{"formula": "Ag2HgSnS4", "sg": "I-4", "xc": "PBEsol, harmonic", "lowest non-acoustic phonon frequency at Γ using the PBEsol functional (negative values denote imaginary modes) [cm-1]": 27, "ω_max(Γ) (PBEsol, no NAC) [cm-1]": 317, "PBEsol frequency of the softest cell-doubling mode (negative values denote imaginary modes) [cm-1]": 24, "largest imaginary phonon frequency from PBEsol (shown as negative, 0 if none) [cm-1]": 0, "maximum phonon frequency (PBEsol) [cm-1]": 338, "average phonon frequency (PBEsol) [cm-1]": 162}